HSE06 hybrid DFT gives a neutral P antisite on the S site (PS) in Y8As3PS3 [R-3m, rhombohedral] (30-site supercell, all Δμ = 0 relative to the elemental phases) (remark: doubtful: it includes the strain energy of another functional's geometry) an E_form of 0.7 eV.

PET-OMat-S (machine-learned potential) predicts that ZrCoGe [P4/nmm, tetragonal] has a softest optical mode frequency at q = 0 (negative if unstable) of 118.5 1/cm.

WC predicts that Co10NiPtAl4 [Imm2, orthorhombic] has an electronic DOS in a window of about ±0.4 eV centered on the Fermi energy of 1.195 states/eV per atom, a spin polarization near EF of -64.06 % and a largest on-site spin moment of 1.321 Bohr magnetons.

DFT-LDA predicts that a (110) slab of caesium iodate (CsIO3) [Pmn21, orthorhombic] (thickness t = 15.0 Å) (remark: doubtful: it includes the strain energy of another functional's geometry) has a surface energy per unit area of 0.3 J/m2.

r2SCAN meta-GGA gives Nb at the Cr position (NbCr) in A15 Cr3Ir (substitution level 1/24) a substitutional energy of -0.3 eV.

MEAM (force field) gives MnCo2Ni12 [C2/m] a polycrystalline shear wave velocity of 3.154 km/s and a Debye temperature from elastic wave velocities of 471.6 K.

r2SCAN+rVV10 predicts that MnTiF6 [Fm-3m] has a theoretical E_gap of 1.7 eV.

HSEsol predicts that Ti at the Zr position (TiZr) in Hf6Zr2Mn [P-62m, hexagonal] (substitution level 1/6) has an electronic DOS in a window of about ±0.4 eV centered on the Fermi energy of 0.881 states/eV per atom.